{"formula": "Ba2Sr2As2O", "sg": "I4/mmm", "xc": "r2SCAN", "orientationally averaged effective hole mass (harmonic average) [mₑ]": 0.320}
{"formula": "cubic BaCaAuSb", "sg": "F-43m", "xc": "mTASK", "orientationally averaged effective hole mass (harmonic average) [mₑ]": 0.227}
{"formula": "trigonal YTlSnI6", "sg": "P312", "xc": "r2SCAN+SOC", "orientationally averaged effective hole mass (harmonic average) [mₑ]": 2.161}
{"formula": "tetragonal Ag2ZnGeTe4", "sg": "I-4", "xc": "r2SCAN", "orientationally averaged effective hole mass (harmonic average) [mₑ]": 0.129}